Simulation summary

- monoclinic tin sulfide Sn3S5 in P2_1/m: r²SCAN+rVV10 formation energy -0.49 eV per atom
- Cu3V2O8 in R-3m: r²SCAN+U formation energy -1.57 eV per atom
- hexagonal nickel zirconium sulfide Ni2ZrS4 in P6_3/mmc: r²SCAN+rVV10 formation energy -0.92 eV per atom
- Zr2RuO6 in Pmn21: r²SCAN formation energy -2.83 eV per atom